Computed values

With rev-vdW-DF2, we obtain for the reaction Mo(PF2)(PF3)3* → Mo(PF3)3* + PF2* on Mo(110) (remark: this method missed its lab check) an intrinsic activation energy of the surface step, from the adsorbed reactant of 0.68 eV.
Calculations on the gas-phase reaction Si(NMe2)3(Me-amd) → Si(NMe2)3 + Me-amd (Me-amd: N,N'-dimethylacetamidinato) with a collision-limit estimate on ωB97M(2)//PBE0-D3(BJ) (remark: not checked against measurements) yield an upper limit of log10 k∞ (k∞ in s⁻¹) at 200 °C of -24.7, an upper limit of log10 k∞ (k∞ in s⁻¹) at 300 °C of -16.6 and an upper limit of log10 k∞ (k∞ in s⁻¹) at 400 °C of -10.9.
Calculations on a free-standing (110) film of 3 cation layers cut from polar orthorhombic (Pca21) Hf0.5Zr0.5O2 (polar axis c, Hf and Zr in alternate planes, bare) with r2SCAN+rVV10 (remark: not checked against measurements; it may have no barrier to the lower form; only metastable) yield an average M–O_2c bond length at the lower-vacuum-level surface of 2.02 Å, an avg. O Bader charge (bound to 2 cations, lower-E<sub>vac</sub> face) of -1.25 e, an average M–O_3c bond length at the lower-vacuum-level surface of 2.12 Å and an avg. O Bader charge (bound to 3 cations, lower-E<sub>vac</sub> face) of -1.31 e.
Calculations on CaSi (calcium monosilicide) (space group Cmcm, #63) (0.2 atomic percent excess calcium) with PBEsol + dilute-defect thermodynamics (remark: the same calculation in r2SCAN missed its lab check on diffusion in compounds; a lower path may exist) yield a Q<sub>eff</sub> for Si vacancy-mediated diffusion, ∥ b, 300 °C (E<sub>f</sub> + E<sub>m</sub>) of 3.78 eV, an apparent b-axis diffusion activation energy at 300 °C, Ca antisite–vacancy complex mechanism, formation plus migration of 3.09 eV, an apparent b-axis diffusion activation energy at 300 °C, Si antisite–vacancy complex mechanism, formation plus migration of 8.15 eV, a total effective activation energy along b for diffusion by vacancy pairs (divacancies) at 300 °C, formation plus migration of 4.90 eV, an effective activation energy for diffusion via Ca interstitials along the b axis at 300 °C (formation + migration) of 3.68 eV and an effective activation energy for diffusion via Si interstitials along the b axis at 300 °C (formation + migration) of 4.07 eV.
Calculations on interstitial Na in alpha-quartz SiO2 (space group P3221) (with the pure elements as reservoirs) with hybrid DFT (HSE06) (remark: a lower state may be missing; not checked against measurements) yield a midgap formation energy of -0.88 eV, a favoured charge state with the Fermi energy at the middle of the band gap of 1 e, a formation energy (charge +1, Fermi level at VBM) of -4.79 eV and a formation energy (charge 0, Fermi level at VBM) of 2.85 eV.
With a mean-field microkinetic model on rev-vdW-DF2 (worse than guessing on published processes), we obtain for thermal ALD of Co on Co(0001) from CoCl2, then O2 (doses: 10 Pa for 2 s then 100 Pa for 10 s, with 5 s purges) (remark: this model missed its lab check; growth may be false or begin too cold, as the functionals may put it too far downhill; may miss an oxide, with no Hubbard U; no growth of Co, with solid Co3O4 favoured; that may be false, as this functional puts deposition too far uphill; growth may be false, as a reactant would probably just condense) a net Co deposition per ALD cycle at 100 °C of 0.00 atoms/nm² and a net Co deposition per ALD cycle at 200 °C of 0.00 atoms/nm².
Calculations on the reaction N2H4* → 2 NH2* on Ir(111) precovered with 1.9 (MeCp) per nm² (supercell area of 1.61 nm²) with r2SCAN+rVV10//rev-vdW-DF2 (remark: the same calculation in rev-vdW-DF2 missed its lab check on clean surfaces' barriers; the clean surface's cell may differ in width) yield a transition-state destabilization relative to the clean surface, both energies referenced to the gas (positive = less stable) of 0.57 eV.
With PBE0-D3(BJ)/SMD//B3LYP-D4, we obtain for the aqueous oxidation of the Si-Si bond of Si(SiH3)(SnH3)(OH)-SiH3 (a cluster model of SiGeSn) by HO2⁻ (reactants plus 3 explicit H2O, etchant conc. 1 M, multistep oxidative route) (remark: this method missed its lab check) a Gibbs energy change ΔG for forming the prereaction complex from the separated reactants at 25 °C of -20.1 kJ/mol, a ΔG<sub>TS1</sub> relative to the sum of the isolated reactants (Si–O bond making, T = 25 °C) of 25.4 kJ/mol, a Gibbs energy of the uncleaved intermediate referenced to infinitely separated reactants at 25 °C of 9.0 kJ/mol, a Gibbs free energy of TS2 (Si–O bond formation, Si–Si and O–O bond cleavage, 3 H transfers) relative to the separated reactants at 25 °C of 29.7 kJ/mol and a Gibbs free energy of the product complex relative to the separated reactants at 25 °C of -504.7 kJ/mol.
With DFT (r2SCAN), we obtain for Cl segregant at the coincidence interface between Rh(111) and β-Si<sub>3</sub>N<sub>4</sub>(0001) (solute on an Rh site 0.3 Å from the interface, one per 1.56 nm², 25:3 cell match, 30° rotation, Si<sub>3</sub>N<sub>4</sub> strain 2% and 2%) (remark: not checked against measurements; an idealized interface, with no sites tried inside the Si3N4) an impurity segregation energy with respect to the substitutional position in bulk Rh (negative = attractive) of -1.94 eV.
With DFT (r2SCAN), we obtain for Te on O's site in monoclinic ZrO2 (space group P21/c) (on the O site with 4 Zr neighbours at a mean 2.21 Å, net spin 0 μB at charge +6 and 1 μB at charge +5) (remark: it has rearranged away from the named sites; one charge is never the lowest (negative U); an unsure charge correction; such energies were too low in their lab check) a vertical optical emission energy, conduction band to defect, charge +6 before capture of 1.21 eV.
Calculations on the reaction N-[C3H7Cl2Si]* + Hf(NMe2)4 → N-Hf(NMe2)3* + [C3H7Cl2Si]NMe2 (Hf(NMe2)4 = tetrakis(dimethylamido)hafnium) at a full inhibitor layer of trichloro(propyl)silane (bound by Si(nPr)Cl3 + H* → SiC3H7Cl2* + HCl; 2.6 per nm²) on a-Si<sub>3</sub>N<sub>4</sub> with 4.3 NH<sub>2</sub>/nm² and 4.3 NH/nm² (1.16 nm² supercell, gas pressure 10 Pa) with transition-state theory on optB88-vdW//r2SCAN+rVV10 (remark: not checked against measurements; from a constrained structure, not a true saddle; its edge-sharing tetrahedra may be unusually reactive; one patch of a glass that a learned potential made; the slab has a lower form; with estimated vibrations) yield a lg(k/s⁻¹) for the reaction starting from the adsorbed state, 250 °C of -45.6.
With ωB97M-V//PBE0-D3(BJ), we obtain for the gas-phase reaction Ca(dmae)2 → Ca(dmae) + dmae (dmae: 2-dimethylaminoethoxo) (remark: not checked against measurements) a bond strength as the dissociation enthalpy at T = 298 K of 463.8 kJ/mol, a ΔG (298 K, 1 bar) of 404 kJ/mol, a ΔG (500 K, 1 bar) of 360 kJ/mol and a ΔG (700 K, 1 bar) of 316 kJ/mol.
Calculations on the reaction Al(CH3)2Cl* → Al(CH3)Cl* + CH3* on Al-terminated θ-CuAl2(001) precovered with 2.2 acac per nm² (1.83 nm² cell, acac: acetylacetonate) with harmonic transition-state theory on optB88-vdW//rev-vdW-DF2 (remark: the same calculation in rev-vdW-DF2 missed its lab check on clean surfaces' barriers; the surface itself rearranges; the layer has a lower arrangement that the search missed; may be too fast, as any rise to the separated fragments isn't counted) yield a 200 °C forward rate constant, log10(k/s⁻¹) of 2.3, a 300 °C forward rate constant, log10(k/s⁻¹) of 4.0 and a 400 °C forward rate constant, log10(k/s⁻¹) of 5.2.
With optB88-vdW//rev-vdW-DF2, we obtain for the Ti(C<sub>6</sub>H<sub>6</sub>)* → Ti* + C<sub>6</sub>H<sub>6</sub>* step on aluminum-terminated Al<sub>3</sub>Ti(110) (remark: this method puts whole depositions too far uphill) a reaction energy at infinite separation of the adsorbed species of 1.73 eV.
Calculations on the gas-phase reaction HfCp2(NMe2)2 → HfCp2H(NMe2) + MeN=CH2 with PBE0-D3(BJ) (remark: not checked against measurements) yield a one-step enthalpic barrier at 298 K of 212.1 kJ/mol and a single-step entropy of activation, ΔS‡, at 298 K and 1 bar of -7 J/(mol K).
Calculations on gaseous RuF2(OH) (name: difluoro(hydroxo)ruthenium) with CCSD(T)//ωB97X-D3(BJ) (remark: not checked against measurements; a ground state's spin is unsure; not a one-electron transition, so may not be a spectrum's first strong band) yield an anion vertical detachment energy of 3.29 eV.
Calculations on the C–Zn complex (C<sub>Si</sub>–Zn<sub>Si</sub>) in diamond cubic elemental silicon (space group Fd-3m, #227) (N↑ − N↓ equivalent to 1 μB at q = -1 and 0 μB at q = -2) with HISS yield a configuration coordinate displacement ΔQ for the -1/-2 transition of 1.65 amu^½ Å and a max. atomic displacement, -1/-2 of 0.13 Å.
With LAK on r2SCAN geometries, we obtain for Si-doped InGaZnO<sub>4</sub> (R3m, 11.1% of Zn sites substituted, 1.4×10²¹ cm⁻³) (periodically doped crystal, Ga and Zn segregated by layer, neutral dopants, cell held at the pristine r2SCAN size and shape, no spin-orbit interaction) (remark: not checked against measurements) an E<sub>F</sub> − E<sub>C</sub> (undoped host with the same number of electrons in jellium) of 1.855 eV.
Calculations on a freestanding 0.69-nm-thick (100)-oriented thin film of TaAs (tantalum monoarsenide) (space group I4<sub>1</sub>md, #109) (4 monolayers) with DFT (r2SCAN) (remark: not checked against measurements) yield an energy per atom relative to the bulk crystal at 0 K of 0.737 eV per atom and an energy relative to bulk, normalised to the nominal surface area (T = 0 K) of 2.34 J/m^2.
With PBE0-D3(BJ)//ωB97X-D3(BJ), we obtain for the gas-phase dissociative ionization e⁻ + GaCl(NMe3) → GaCl + NMe3⁺ + 2 e⁻ (remark: not checked against measurements) a thermodynamic energy threshold E<sub>thr</sub> at 0 K of 8.15 eV.
Calculations on [Ti(C<sub>6</sub>H<sub>4</sub>O<sub>2</sub>)<sub>2</sub>(H<sub>2</sub>O)<sub>2</sub>](aq) (distorted octahedral, singlet, ligand bound by 4 phenolic O; ligand, in any protonation state: catecholate) with ωB97M-V/SMD//B3LYP-D4 with no outer waters yield a HOMO energy of -7.976 eV, an energy of the lowest unoccupied molecular orbital (which may be diffuse) of -0.103 eV, a solvation free energy (continuum model) of -152.7 kJ/mol and an electric dipole moment of 12.67 D.
With DFT (r2SCAN), we obtain for ZnO (hexagonal, P63mc) with 2.78% S occupancy on the O site (1.2×10²¹ cm⁻³) (periodically doped with neutral impurities, r2SCAN cell parameters from before doping, excluding SOC) (remark: the same calculation in HSE06 missed its lab check) a theoretical change in E<sub>g</sub> with doping (host-like valence edge to host-like conduction edge) of -0.004 eV.
As measured, Ru (hcp, P63/mmc) has a work function of 4.8 eV (polycrystal). With r2SCAN+rVV10 on rescaled PBEsol geometries, we obtain for a (20-21) slab of Ru (elemental ruthenium) (space group P6<sub>3</sub>/mmc, #194) (unreconstructed stepped surface, (10-10) terraces with closely spaced top two planes, PBEsol minimum-energy edge termination with 8-fold coordinated Ru as its least coordinated atom) (remark: not checked against measurements) a WF of 4.94 eV.
Calculations on the H interstitial (H<sub>i</sub>) in MgO (magnesium monoxide) (space group Fm-3m, #225) (charge state 0, total spin 1/2, approximate point group Td (-43m)) with PBEsol on HSE06 geometries (remark: this charge is never the stable one) yield a total net spin on hydrogen atoms of 0.46 electrons, a total net spin on magnesium atoms of 0.05 electrons and a total net spin on oxygen atoms of 0.49 electrons.